- La3Si6N11 (P4bm): GW (G0W0 from r2SCAN) renormalisation factor Z at the valence-band maximum 0.78, quasiparticle weight at the conduction band minimum 0.81
- Cu2CdSnSe2S2 (Fmm2): GW (G0W0 from HSE06) renormalisation factor Z at the valence-band maximum 0.74, quasiparticle weight at the conduction band minimum 0.79